Relaxed structures from a DFT study of N on Si's site next to interstitial Ni in Si (Fd-3m)

They can include metastable forms and reference structures, such as a clean host or a free molecule. Learned potentials proposed many of the starting structures, and made any amorphous part.

A periodic cell (NNiSi215, net moment 1 μB), relaxed in HSE06:
217
Lattice="16.3327 0 0 0 0 16.3327 0 -16.3327 0" pbc="T T T"
Si 6.173 -15.682 0.633
Si 8.876 -12.979 0.633
Si 11.566 -15.658 0.689
Si 0.694 -15.642 0.678
Si 3.445 -12.916 0.668
Si 14.296 -12.931 0.683
Si 6.109 -10.251 0.668
Si 0.708 -10.217 0.698
Si 11.552 -10.219 0.687
Si 3.411 -7.514 0.698
Si 8.836 -7.5 0.678
Si 14.295 -7.493 0.689
Si 0.687 -4.769 0.689
Si 6.125 -4.77 0.683
Si 11.571 -4.772 0.679
Si 3.413 -2.026 0.687
Si 8.851 -2.04 0.689
Si 14.299 -2.045 0.679
Si 15.661 -14.289 2.044
Si 5.013 -14.14 1.953
Si 7.334 -11.819 1.953
Si 12.929 -11.572 2.04
Si 10.119 -8.924 2.046
Si 15.666 -8.856 2.047
Si 2.049 -6.139 2.047
Si 7.482 -6.135 2.044
Si 12.914 -6.148 2.045
Si 4.766 -3.403 2.04
Si 10.212 -3.409 2.04
Si 15.674 -3.387 2.045
Si 12.936 -0.686 2.04
Si 2.118 -0.593 2.046
Si 10.191 -14.314 2.062
Si 2.083 -11.585 2.058
Si 4.779 -8.889 2.058
Si 7.507 -0.665 2.062
N 6.282 -13.089 2.665
Si 14.294 -15.65 3.4
Si 3.544 -15.508 3.378
Si 0.694 -12.929 3.406
Si 11.563 -12.933 3.392
Si 8.702 -10.35 3.378
Si 14.292 -10.209 3.401
Si 0.713 -7.519 3.414
Si 6.123 -7.501 3.406
Si 11.522 -7.529 3.391
Si 3.403 -4.765 3.401
Si 8.844 -4.768 3.4
Si 14.303 -4.776 3.399
Si 11.578 -2.051 3.397
Si 0.723 -1.995 3.391
Si 6.127 -2.037 3.392
Si 8.804 -15.611 3.455
Si 3.494 -10.3 3.45
Si 6.416 -13.223 4.401
Si 10.231 -11.522 4.732
Si 4.716 -0.704 4.732
Si 10.203 -0.677 4.745
Si 2.075 -14.267 4.767
Si 12.925 -14.29 4.756
Si 15.655 -11.569 4.761
Si 2.09 -8.896 4.776
Si 7.461 -8.882 4.767
Si 12.935 -8.833 4.754
Si 4.762 -6.129 4.761
Si 10.199 -6.136 4.759
Si 15.668 -6.142 4.761
Si 2.027 -3.408 4.754
Si 7.484 -3.398 4.756
Si 12.939 -3.412 4.76
Si 15.662 -0.673 4.759
Si 4.786 -11.593 5.018
Ni 7.787 -14.593 5.215
Si 6.002 -15.623 6.042
Si 8.817 -12.809 6.043
Si 0.697 -15.643 6.112
Si 11.553 -15.647 6.111
Si 14.288 -12.93 6.116
Si 0.67 -10.203 6.132
Si 11.577 -10.18 6.111
Si 3.397 -7.476 6.132
Si 8.837 -7.504 6.112
Si 14.285 -7.473 6.12
Si 0.666 -4.759 6.12
Si 6.123 -4.762 6.116
Si 11.561 -4.764 6.116
Si 3.373 -2.05 6.111
Si 8.841 -2.027 6.111
Si 14.29 -2.035 6.116
Si 3.326 -12.926 6.247
Si 6.12 -10.133 6.247
Si 10.151 -14.268 7.42
Si 7.462 -0.624 7.42
Si 4.723 -14.306 7.527
Si 15.656 -14.287 7.475
Si 12.919 -11.566 7.468
Si 7.5 -11.529 7.527
Si 10.209 -8.84 7.485
Si 15.639 -8.837 7.483
Si 2.031 -6.113 7.483
Si 7.481 -6.129 7.475
Si 12.923 -6.116 7.484
Si 4.759 -3.392 7.468
Si 10.197 -3.396 7.473
Si 15.642 -3.397 7.484
Si 2.033 -0.682 7.485
Si 12.922 -0.671 7.473
Si 1.981 -11.54 7.553
Si 4.734 -8.787 7.553
Si 14.292 -15.651 8.833
Si 8.832 -15.638 8.812
Si 6.126 -12.932 8.84
Si 11.542 -12.928 8.811
Si 14.277 -10.207 8.839
Si 0.672 -7.478 8.845
Si 11.566 -7.478 8.847
Si 3.401 -4.75 8.839
Si 8.844 -4.766 8.833
Si 14.285 -4.758 8.848
Si 0.672 -2.039 8.847
Si 6.121 -2.015 8.811
Si 11.566 -2.04 8.832
Si 3.378 -15.671 8.878
Si 0.644 -12.932 8.881
Si 3.385 -10.191 8.879
Si 8.865 -10.184 8.878
Si 6.125 -7.45 8.881
Si 2.023 -14.293 10.223
Si 7.485 -14.291 10.199
Si 12.92 -14.286 10.18
Si 4.762 -11.569 10.205
Si 10.219 -11.568 10.212
Si 15.621 -11.562 10.222
Si 2.024 -8.83 10.228
Si 7.486 -8.829 10.223
Si 12.926 -8.844 10.207
Si 4.756 -6.095 10.222
Si 10.203 -6.119 10.207
Si 15.646 -6.12 10.21
Si 2.038 -3.399 10.207
Si 7.48 -3.394 10.18
Si 12.923 -3.397 10.205
Si 4.761 -0.692 10.212
Si 10.199 -0.673 10.178
Si 15.645 -0.676 10.207
Si 11.572 -15.655 11.542
Si 8.849 -2.046 11.542
Si 0.669 -15.656 11.581
Si 6.126 -15.657 11.559
Si 3.399 -12.93 11.565
Si 8.85 -12.933 11.559
Si 14.273 -12.933 11.573
Si 0.66 -10.202 11.574
Si 6.124 -10.206 11.565
Si 11.577 -10.21 11.576
Si 3.396 -7.466 11.574
Si 8.85 -7.475 11.581
Si 14.288 -7.485 11.571
Si 0.679 -4.761 11.571
Si 11.566 -4.761 11.568
Si 6.127 -4.746 11.573
Si 3.403 -2.051 11.576
Si 14.288 -2.04 11.568
Si 4.765 -14.295 12.919
Si 10.221 -14.296 12.908
Si 15.646 -14.289 12.939
Si 2.031 -11.567 12.917
Si 7.489 -11.571 12.918
Si 12.933 -11.57 12.943
Si 4.76 -8.837 12.917
Si 10.211 -8.847 12.932
Si 15.642 -8.843 12.944
Si 2.037 -6.116 12.944
Si 7.483 -6.119 12.939
Si 12.927 -6.124 12.931
Si 4.764 -3.406 12.943
Si 10.204 -3.4 12.925
Si 15.651 -3.4 12.931
Si 2.041 -0.684 12.932
Si 7.49 -0.695 12.908
Si 12.927 -0.677 12.925
Si 8.87 -15.676 14.249
Si 3.41 -15.656 14.284
Si 14.288 -15.655 14.297
Si 0.691 -12.93 14.296
Si 6.131 -12.937 14.274
Si 11.573 -12.941 14.286
Si 3.388 -10.194 14.261
Si 8.849 -10.216 14.284
Si 14.294 -10.212 14.311
Si 0.677 -7.483 14.302
Si 6.124 -7.498 14.296
Si 11.572 -7.49 14.295
Si 3.406 -4.767 14.311
Si 8.848 -4.762 14.297
Si 14.292 -4.765 14.291
Si 0.683 -2.046 14.295
Si 6.135 -2.047 14.286
Si 11.57 -2.043 14.288
Si 7.515 -14.322 15.595
Si 4.749 -11.556 15.599
Si 10.215 -11.577 15.638
Si 4.77 -0.688 15.638
Si 2.066 -14.292 15.656
Si 12.929 -14.295 15.661
Si 15.669 -11.572 15.666
Si 7.486 -8.872 15.656
Si 12.923 -8.851 15.668
Si 2.044 -8.85 15.654
Si 4.766 -6.143 15.666
Si 10.206 -6.134 15.655
Si 15.649 -6.122 15.661
Si 2.045 -3.397 15.668
Si 7.489 -3.403 15.661
Si 12.932 -3.405 15.651
Si 10.211 -0.685 15.652
Si 15.66 -0.68 15.655

A periodic cell (NNiSi215, charge +1), relaxed in HSE06:
217
Lattice="16.3327 0 0 0 0 16.3327 0 -16.3327 0" pbc="T T T"
Si 11.865 -4.619 0.536
Si 14.172 -2.341 0.613
Si 0.618 -15.718 0.681
Si 6.125 -15.655 0.681
Si 11.571 -15.669 0.669
Si 3.389 -12.952 0.679
Si 8.853 -12.934 0.68
Si 14.29 -12.938 0.68
Si 0.687 -10.221 0.686
Si 6.15 -10.194 0.677
Si 11.575 -10.207 0.682
Si 3.418 -7.497 0.685
Si 14.316 -7.516 0.706
Si 8.92 -7.415 0.669
Si 0.723 -4.791 0.707
Si 6.13 -4.763 0.68
Si 3.406 -2.046 0.684
Si 8.846 -2.044 0.674
Si 10.324 -3.382 1.94
Si 4.762 -14.296 2.042
Si 10.215 -14.302 2.04
Si 15.641 -14.311 2.037
Si 2.045 -11.583 2.046
Si 7.496 -11.568 2.04
Si 12.932 -11.574 2.043
Si 4.782 -8.852 2.045
Si 10.221 -8.831 2.033
Si 7.51 -6.114 2.031
Si 12.975 -6.104 2.021
Si 4.77 -3.406 2.044
Si 12.916 -0.785 1.963
Si 2.033 -0.693 2.038
Si 7.491 -0.683 2.044
Si 15.67 -8.873 2.063
Si 2.074 -6.148 2.064
Si 15.67 -3.459 2.051
Si 14.282 -15.715 3.347
Si 8.92 -4.752 3.332
Si 3.395 -15.657 3.398
Si 8.85 -15.654 3.402
Si 0.677 -12.946 3.401
Si 6.126 -12.928 3.397
Si 11.571 -12.937 3.399
Si 3.41 -10.214 3.402
Si 8.856 -10.197 3.394
Si 14.295 -10.222 3.412
Si 0.693 -7.499 3.416
Si 6.144 -7.481 3.397
Si 11.581 -7.462 3.379
Si 3.418 -4.768 3.413
Si 14.316 -4.79 3.433
Si 0.671 -2.048 3.395
Si 6.132 -2.044 3.401
Si 11.57 -2.044 3.411
Si 12.931 -14.327 4.732
Si 10.222 -6.116 4.748
Si 7.528 -3.405 4.725
Si 2.039 -14.299 4.766
Si 7.486 -14.289 4.758
Si 4.767 -11.572 4.765
Si 10.214 -11.564 4.756
Si 15.654 -11.584 4.77
Si 2.052 -8.857 4.774
Si 7.494 -8.845 4.762
Si 12.939 -8.835 4.751
Si 4.782 -6.128 4.769
Si 15.67 -6.146 4.79
Si 2.034 -3.414 4.758
Si 12.939 -3.411 4.763
Si 4.761 -0.686 4.757
Si 10.207 -0.681 4.766
Si 15.644 -0.692 4.755
Si 0.671 -15.659 6.12
Si 6.12 -15.65 6.115
Si 11.57 -15.655 6.121
Si 14.286 -12.952 6.115
Si 3.401 -12.932 6.123
Si 8.847 -12.923 6.116
Si 0.681 -10.215 6.131
Si 6.127 -10.205 6.122
Si 11.573 -10.199 6.115
Si 3.41 -7.486 6.131
Si 8.856 -7.477 6.114
Si 14.295 -7.496 6.139
Si 0.687 -4.769 6.138
Si 6.15 -4.76 6.111
Si 11.575 -4.766 6.124
Si 3.394 -2.045 6.114
Si 8.85 -2.044 6.121
Si 14.291 -2.048 6.127
Si 4.762 -14.292 7.482
Si 10.208 -14.285 7.475
Si 15.647 -14.299 7.489
Si 2.042 -11.573 7.489
Si 7.487 -11.566 7.482
Si 12.933 -11.565 7.482
Si 15.654 -8.854 7.501
Si 4.767 -8.848 7.489
Si 10.214 -8.839 7.481
Si 2.045 -6.129 7.5
Si 7.496 -6.123 7.484
Si 12.932 -6.126 7.491
Si 4.754 -3.409 7.474
Si 10.21 -3.406 7.483
Si 15.652 -3.407 7.491
Si 2.036 -0.686 7.48
Si 7.479 -0.683 7.474
Si 12.93 -0.684 7.484
Si 3.393 -15.651 8.838
Si 8.836 -15.642 8.83
Si 0.674 -12.93 8.847
Si 6.12 -12.925 8.842
Si 11.563 -12.926 8.843
Si 3.401 -10.206 8.849
Si 8.847 -10.199 8.839
Si 6.126 -7.48 8.845
Si 0.681 -2.047 8.849
Si 6.106 -2.038 8.829
Si 11.568 -2.043 8.843
Si 14.288 -15.661 8.853
Si 14.286 -10.198 8.869
Si 0.677 -7.484 8.863
Si 11.571 -7.483 8.854
Si 3.389 -4.762 8.868
Si 8.853 -4.763 8.851
Si 14.29 -4.764 8.854
Si 2.038 -14.288 10.205
Si 7.478 -14.286 10.203
Si 12.927 -14.291 10.208
Si 4.762 -11.565 10.208
Si 10.208 -11.558 10.202
Si 15.647 -11.572 10.216
Si 2.039 -8.849 10.215
Si 7.486 -8.841 10.206
Si 12.931 -8.814 10.244
Si 4.762 -6.125 10.213
Si 10.215 -6.123 10.218
Si 15.641 -6.12 10.228
Si 2.005 -3.407 10.247
Si 7.459 -3.407 10.183
Si 12.924 -3.403 10.212
Si 4.749 -0.682 10.198
Si 10.188 -0.683 10.185
Si 15.663 -0.683 10.209
Si 8.793 -2.016 11.529
Si 0.687 -15.653 11.569
Si 6.1 -15.641 11.558
Si 11.514 -15.632 11.55
Si 3.393 -12.922 11.567
Si 8.836 -12.913 11.558
Si 14.288 -12.936 11.578
Si 0.671 -10.203 11.576
Si 6.12 -10.199 11.567
Si 11.57 -10.204 11.572
Si 3.395 -7.481 11.574
Si 8.85 -7.486 11.57
Si 14.282 -7.429 11.633
Si 0.618 -4.764 11.634
Si 6.125 -4.765 11.572
Si 11.571 -4.753 11.585
Si 14.298 -2.051 11.565
Si 3.399 -2.045 11.57
Si 4.749 -14.281 12.931
Si 10.188 -14.268 12.933
Si 15.663 -14.294 12.932
Si 2.036 -11.564 12.936
Si 7.479 -11.556 12.932
Si 12.93 -11.568 12.933
Si 4.761 -8.841 12.936
Si 10.207 -8.849 12.93
Si 15.644 -8.838 12.942
Si 2.033 -6.121 12.942
Si 7.49 -6.127 12.932
Si 4.761 -3.405 12.93
Si 10.133 -3.408 12.867
Si 2.049 -0.679 12.928
Si 7.453 -0.668 12.918
Si 12.955 -0.636 12.884
Si 12.916 -6.044 13.036
Si 15.566 -3.39 13.05
Si 11.357 -1.902 14.15
Si 3.399 -15.653 14.295
Si 14.297 -15.65 14.3
Si 8.792 -15.611 14.266
Si 0.681 -12.933 14.297
Si 6.106 -12.912 14.287
Si 11.568 -12.927 14.293
Si 3.394 -10.197 14.295
Si 8.85 -10.204 14.294
Si 14.291 -10.21 14.298
Si 0.671 -7.478 14.297
Si 6.132 -7.484 14.294
Si 11.57 -7.494 14.293
Si 3.406 -4.767 14.296
Si 8.846 -4.757 14.293
Si 0.699 -2.044 14.293
Si 6.116 -2.04 14.289
Si 14.171 -4.691 14.591
Ni 13.404 -2.366 14.636
Si 10.324 -6.024 15.632
Si 7.482 -3.398 15.648
Si 15.567 -0.801 15.64
Si 2.005 -14.33 15.656
Si 7.459 -14.266 15.656
Si 12.924 -14.296 15.652
Si 4.753 -11.557 15.658
Si 10.21 -11.566 15.655
Si 15.652 -11.574 15.656
Si 2.034 -8.841 15.663
Si 7.528 -8.808 15.655
Si 12.939 -8.846 15.66
Si 4.77 -6.127 15.655
Si 15.668 -6.133 15.707
Si 2.049 -3.413 15.662
Si 4.761 -0.681 15.655
Si 10.133 -0.618 15.656
N 13.252 -3.718 15.968

A periodic cell (NNiSi215, charge +1), relaxed in HSE06:
217
Lattice="16.3327 0 0 0 0 16.3327 0 -16.3327 0" pbc="T T T"
Si 6.162 -15.679 0.619
Si 8.873 -12.967 0.619
Si 11.551 -15.654 0.706
Si 0.693 -15.642 0.678
Si 3.432 -12.907 0.656
Si 14.301 -12.929 0.682
Si 0.704 -10.212 0.694
Si 6.102 -10.237 0.656
Si 11.556 -10.216 0.685
Si 3.407 -7.51 0.694
Si 8.837 -7.499 0.678
Si 14.293 -7.488 0.69
Si 0.682 -4.766 0.69
Si 6.123 -4.774 0.682
Si 11.568 -4.764 0.685
Si 3.411 -2.029 0.685
Si 8.849 -2.024 0.706
Si 14.291 -2.041 0.685
Si 4.994 -14.139 1.927
Si 7.334 -11.799 1.927
Si 15.663 -14.288 2.043
Si 12.939 -11.565 2.034
Si 10.124 -8.921 2.042
Si 15.665 -8.851 2.045
Si 2.046 -6.138 2.045
Si 7.483 -6.136 2.043
Si 12.911 -6.142 2.048
Si 4.76 -3.412 2.035
Si 15.669 -3.383 2.048
Si 2.115 -0.597 2.042
Si 10.173 -14.277 2.084
Si 2.075 -11.582 2.053
Si 4.776 -8.881 2.053
Si 10.202 -3.401 2.051
Si 12.928 -0.675 2.051
Si 7.471 -0.646 2.084
N 6.28 -13.085 2.621
Si 14.299 -15.647 3.403
Si 3.541 -15.51 3.372
Si 0.694 -12.928 3.405
Si 11.582 -12.922 3.396
Si 3.485 -10.291 3.436
Si 8.704 -10.346 3.372
Si 14.297 -10.206 3.401
Si 0.707 -7.513 3.412
Si 6.122 -7.5 3.405
Si 11.524 -7.528 3.392
Si 3.4 -4.77 3.401
Si 8.842 -4.772 3.403
Si 14.291 -4.764 3.4
Si 6.116 -2.054 3.396
Si 0.723 -1.997 3.392
Si 11.555 -2.028 3.402
Si 8.791 -15.597 3.478
Si 6.405 -13.21 4.34
Si 10.256 -11.495 4.721
Si 4.69 -0.729 4.721
Si 2.073 -14.273 4.761
Si 12.933 -14.287 4.76
Si 15.658 -11.568 4.761
Si 2.086 -8.892 4.775
Si 7.467 -8.878 4.761
Si 12.944 -8.827 4.753
Si 4.763 -6.131 4.761
Si 10.202 -6.136 4.76
Si 15.661 -6.134 4.762
Si 2.021 -3.416 4.753
Si 7.482 -3.406 4.76
Si 12.924 -3.396 4.77
Si 10.181 -0.654 4.802
Si 15.664 -0.675 4.76
Si 4.773 -11.578 5.01
Ni 7.743 -14.549 5.26
Si 6.021 -15.707 6.034
Si 8.902 -12.827 6.034
Si 0.699 -15.646 6.112
Si 11.578 -15.642 6.132
Si 14.295 -12.927 6.12
Si 0.678 -10.209 6.13
Si 11.593 -10.168 6.117
Si 3.403 -7.484 6.13
Si 8.841 -7.505 6.112
Si 14.293 -7.473 6.122
Si 0.668 -4.765 6.122
Si 6.122 -4.768 6.12
Si 11.564 -4.769 6.12
Si 3.362 -2.066 6.117
Si 8.836 -2.051 6.132
Si 14.297 -2.037 6.12
Si 3.341 -12.944 6.234
Si 6.139 -10.146 6.235
Si 4.752 -14.314 7.51
Si 10.184 -14.275 7.451
Si 15.661 -14.289 7.476
Si 7.508 -11.557 7.509
Si 12.926 -11.564 7.471
Si 1.995 -11.548 7.548
Si 4.742 -8.8 7.548
Si 10.214 -8.838 7.485
Si 15.647 -8.841 7.483
Si 2.035 -6.12 7.483
Si 7.484 -6.133 7.476
Si 12.93 -6.119 7.487
Si 4.759 -3.399 7.471
Si 10.206 -3.409 7.485
Si 15.647 -3.402 7.487
Si 2.032 -0.687 7.485
Si 7.47 -0.657 7.451
Si 12.936 -0.679 7.485
Si 14.301 -15.651 8.839
Si 8.838 -15.644 8.82
Si 6.139 -12.944 8.837
Si 11.562 -12.921 8.831
Si 14.284 -10.207 8.841
Si 0.676 -7.482 8.846
Si 3.401 -4.757 8.841
Si 8.846 -4.773 8.839
Si 6.115 -2.035 8.831
Si 11.571 -2.044 8.838
Si 3.393 -15.682 8.865
Si 0.654 -12.936 8.876
Si 3.393 -10.198 8.875
Si 8.876 -10.199 8.865
Si 6.131 -7.459 8.876
Si 11.57 -7.478 8.851
Si 14.287 -4.76 8.851
Si 0.673 -2.043 8.851
Si 2.035 -14.295 10.215
Si 7.492 -14.297 10.205
Si 12.932 -14.289 10.189
Si 4.769 -11.575 10.201
Si 10.224 -11.567 10.218
Si 15.63 -11.564 10.219
Si 2.028 -8.834 10.224
Si 7.49 -8.84 10.215
Si 12.93 -8.844 10.208
Si 4.759 -6.103 10.219
Si 10.207 -6.121 10.212
Si 15.649 -6.122 10.212
Si 2.039 -3.403 10.208
Si 7.484 -3.405 10.19
Si 12.926 -3.399 10.212
Si 4.762 -0.697 10.218
Si 10.205 -0.678 10.185
Si 15.648 -0.679 10.212
Si 11.576 -15.656 11.546
Si 8.85 -2.049 11.546
Si 0.675 -15.658 11.58
Si 6.128 -15.66 11.562
Si 3.405 -12.935 11.561
Si 8.854 -12.933 11.562
Si 14.282 -12.932 11.575
Si 0.664 -10.204 11.571
Si 6.129 -10.211 11.561
Si 11.581 -10.206 11.58
Si 3.398 -7.47 11.571
Si 8.853 -7.481 11.579
Si 14.29 -7.485 11.573
Si 0.679 -4.763 11.573
Si 6.127 -4.755 11.575
Si 11.568 -4.761 11.574
Si 3.4 -2.054 11.58
Si 14.288 -2.04 11.574
Si 4.767 -14.297 12.918
Si 10.225 -14.296 12.909
Si 15.648 -14.29 12.941
Si 2.034 -11.569 12.912
Si 7.492 -11.572 12.918
Si 12.938 -11.569 12.942
Si 4.764 -8.84 12.912
Si 10.213 -8.845 12.935
Si 15.645 -8.843 12.942
Si 2.038 -6.118 12.942
Si 7.485 -6.121 12.941
Si 12.928 -6.123 12.934
Si 4.763 -3.411 12.942
Si 10.204 -3.399 12.932
Si 15.65 -3.401 12.934
Si 2.039 -0.686 12.935
Si 7.491 -0.698 12.909
Si 12.926 -0.677 12.932
Si 8.869 -15.674 14.247
Si 3.409 -15.656 14.283
Si 14.283 -15.654 14.305
Si 0.692 -12.929 14.292
Si 6.13 -12.935 14.271
Si 11.576 -12.939 14.284
Si 3.388 -10.193 14.254
Si 8.85 -10.214 14.283
Si 14.295 -10.209 14.31
Si 0.677 -7.482 14.3
Si 6.123 -7.498 14.292
Si 11.572 -7.485 14.299
Si 3.403 -4.768 14.31
Si 8.848 -4.756 14.305
Si 14.29 -4.763 14.294
Si 0.679 -2.045 14.299
Si 6.133 -2.049 14.284
Si 11.567 -2.04 14.297
Si 7.514 -14.32 15.591
Si 4.747 -11.553 15.594
Si 10.222 -11.57 15.632
Si 2.044 -8.849 15.65
Si 4.765 -0.695 15.632
Si 2.061 -14.293 15.651
Si 12.921 -14.288 15.671
Si 15.67 -11.57 15.662
Si 7.488 -8.867 15.651
Si 12.925 -8.847 15.667
Si 4.764 -6.143 15.662
Si 10.205 -6.128 15.66
Si 15.648 -6.121 15.661
Si 2.041 -3.398 15.667
Si 7.482 -3.393 15.671
Si 12.929 -3.402 15.657
Si 10.203 -0.676 15.661
Si 15.655 -0.678 15.66

A periodic cell (NNiSi215, net moment 1 μB), relaxed in HSE06:
217
Lattice="16.3327 0 0 0 0 16.3327 0 -16.3327 0" pbc="T T T"
Si 11.879 -4.662 0.579
Si 14.155 -2.402 0.643
Si 0.59 -15.733 0.665
Si 6.132 -15.656 0.672
Si 11.568 -15.684 0.657
Si 3.382 -12.959 0.671
Si 8.853 -12.939 0.673
Si 14.283 -12.943 0.672
Si 0.688 -10.225 0.684
Si 6.147 -10.197 0.672
Si 11.572 -10.21 0.68
Si 3.422 -7.496 0.683
Si 14.315 -7.523 0.716
Si 8.919 -7.414 0.666
Si 0.724 -4.793 0.71
Si 6.137 -4.757 0.673
Si 3.404 -2.045 0.679
Si 8.878 -2.032 0.654
Si 10.328 -3.391 1.937
Si 4.762 -14.301 2.031
Si 10.219 -14.309 2.029
Si 15.633 -14.317 2.031
Si 2.044 -11.588 2.042
Si 7.494 -11.571 2.033
Si 12.93 -11.577 2.039
Si 4.782 -8.853 2.043
Si 10.218 -8.834 2.032
Si 7.509 -6.113 2.03
Si 4.771 -3.404 2.039
Si 12.915 -0.8 1.957
Si 2.02 -0.695 2.028
Si 7.502 -0.688 2.027
Si 15.671 -8.88 2.064
Si 2.077 -6.148 2.064
Si 12.967 -6.138 2.055
Si 15.681 -3.465 2.069
Si 14.276 -15.725 3.342
Si 8.919 -4.749 3.331
Si 3.39 -15.659 3.385
Si 8.849 -15.654 3.394
Si 0.673 -12.951 3.394
Si 6.121 -12.929 3.389
Si 11.568 -12.941 3.393
Si 3.408 -10.215 3.399
Si 8.851 -10.2 3.389
Si 14.293 -10.226 3.411
Si 0.692 -7.499 3.415
Si 6.144 -7.48 3.396
Si 11.576 -7.482 3.398
Si 3.422 -4.767 3.413
Si 14.315 -4.799 3.44
Si 0.678 -2.052 3.404
Si 6.136 -2.041 3.391
Si 11.566 -2.047 3.411
Si 7.483 -14.289 4.749
Si 12.929 -14.33 4.727
Si 7.525 -3.404 4.724
Si 4.757 -0.686 4.747
Si 2.039 -14.3 4.759
Si 4.766 -11.572 4.761
Si 10.212 -11.565 4.75
Si 15.653 -11.587 4.766
Si 2.051 -8.856 4.773
Si 7.494 -8.844 4.761
Si 12.939 -8.841 4.757
Si 4.782 -6.127 4.77
Si 10.218 -6.116 4.75
Si 15.671 -6.148 4.797
Si 2.041 -3.414 4.764
Si 12.938 -3.412 4.764
Si 10.203 -0.681 4.762
Si 15.644 -0.693 4.755
Si 0.671 -15.657 6.116
Si 11.566 -15.655 6.118
Si 6.113 -15.648 6.105
Si 14.283 -12.95 6.109
Si 3.398 -12.931 6.119
Si 8.841 -12.921 6.108
Si 0.677 -10.213 6.129
Si 6.125 -10.203 6.12
Si 11.568 -10.193 6.109
Si 3.408 -7.483 6.131
Si 8.851 -7.473 6.117
Si 14.293 -7.495 6.143
Si 0.688 -4.767 6.142
Si 6.147 -4.755 6.113
Si 11.572 -4.763 6.126
Si 3.396 -2.043 6.117
Si 8.847 -2.042 6.12
Si 14.289 -2.047 6.127
Si 4.759 -14.29 7.478
Si 10.203 -14.28 7.467
Si 15.648 -14.295 7.481
Si 2.04 -11.57 7.486
Si 7.485 -11.563 7.48
Si 12.932 -11.547 7.464
Si 4.766 -8.844 7.488
Si 10.212 -8.833 7.481
Si 15.653 -8.849 7.503
Si 2.044 -6.125 7.504
Si 7.494 -6.116 7.488
Si 12.93 -6.122 7.494
Si 4.752 -3.404 7.48
Si 10.209 -3.4 7.485
Si 15.649 -3.404 7.494
Si 2.033 -0.685 7.482
Si 7.471 -0.678 7.466
Si 12.927 -0.681 7.484
Si 3.392 -15.649 8.838
Si 8.829 -15.639 8.82
Si 14.284 -15.648 8.844
Si 0.672 -12.927 8.843
Si 6.117 -12.922 8.839
Si 11.558 -12.894 8.811
Si 3.398 -10.202 8.847
Si 8.841 -10.191 8.838
Si 6.121 -7.473 8.846
Si 6.108 -2.035 8.83
Si 11.565 -2.036 8.849
Si 14.283 -10.192 8.867
Si 0.673 -7.477 8.868
Si 11.568 -7.477 8.858
Si 3.382 -4.754 8.875
Si 8.853 -4.756 8.855
Si 14.283 -4.755 8.86
Si 0.67 -2.038 8.855
Si 2.034 -14.286 10.203
Si 7.475 -14.282 10.199
Si 12.923 -14.241 10.158
Si 4.759 -11.562 10.207
Si 10.203 -11.55 10.196
Si 15.648 -11.564 10.212
Si 2.039 -8.842 10.217
Si 7.483 -8.832 10.206
Si 12.929 -8.81 10.246
Si 4.762 -6.115 10.217
Si 10.22 -6.112 10.226
Si 15.633 -6.115 10.234
Si 7.469 -3.391 10.189
Si 12.924 -3.393 10.223
Si 4.75 -0.679 10.198
Si 10.186 -0.662 10.18
Si 15.643 -0.676 10.213
Si 1.991 -3.401 10.256
Si 11.527 -15.567 11.484
Si 8.819 -2.019 11.539
Si 0.677 -15.649 11.565
Si 6.106 -15.643 11.559
Si 3.392 -12.921 11.565
Si 8.829 -12.904 11.556
Si 14.284 -12.927 11.564
Si 0.671 -10.199 11.574
Si 6.113 -10.189 11.565
Si 11.566 -10.201 11.571
Si 3.39 -7.468 11.576
Si 8.849 -7.478 11.571
Si 14.276 -7.425 11.641
Si 6.132 -4.755 11.572
Si 0.59 -4.749 11.65
Si 11.568 -4.741 11.601
Si 3.397 -2.042 11.57
Si 14.259 -2.008 11.587
Si 12.848 -0.588 12.838
Si 4.75 -14.282 12.928
Si 10.186 -14.263 12.912
Si 15.643 -14.296 12.926
Si 2.033 -11.565 12.935
Si 12.927 -11.567 12.93
Si 7.471 -11.549 12.927
Si 4.757 -8.83 12.936
Si 10.203 -8.845 12.93
Si 15.644 -8.838 12.942
Si 2.021 -6.111 12.945
Si 7.502 -6.11 12.938
Si 4.763 -3.4 12.931
Si 10.184 -3.355 12.896
Si 2.043 -0.674 12.924
Si 7.469 -0.666 12.916
Si 12.915 -6.041 13.049
Si 15.528 -3.371 13.067
Si 11.504 -1.937 14.185
Si 3.397 -15.653 14.291
Si 14.259 -15.67 14.258
Si 8.819 -15.623 14.269
Si 0.67 -12.939 14.288
Si 6.108 -12.913 14.285
Si 11.565 -12.932 14.285
Si 3.396 -10.2 14.292
Si 8.847 -10.203 14.292
Si 14.289 -10.211 14.296
Si 0.678 -7.487 14.301
Si 6.136 -7.475 14.29
Si 11.566 -7.495 14.297
Si 3.404 -4.762 14.295
Si 8.878 -4.737 14.281
Si 0.692 -2.039 14.288
Si 6.128 -2.038 14.287
Si 14.155 -4.727 14.651
Ni 13.645 -2.447 14.693
Si 7.469 -14.273 15.64
Si 12.924 -14.307 15.642
Si 10.209 -11.569 15.649
Si 10.328 -6.021 15.64
Si 7.501 -3.395 15.645
Si 15.527 -0.817 15.62
Si 4.763 -0.682 15.649
Si 10.185 -0.647 15.605
Si 1.99 -14.339 15.65
Si 4.752 -11.563 15.654
Si 15.649 -11.577 15.654
Si 2.041 -8.847 15.663
Si 7.525 -8.807 15.654
Si 12.938 -8.847 15.661
Si 15.681 -6.153 15.715
Si 4.771 -6.122 15.653
Si 2.042 -3.41 15.659
N 13.329 -3.865 16.115
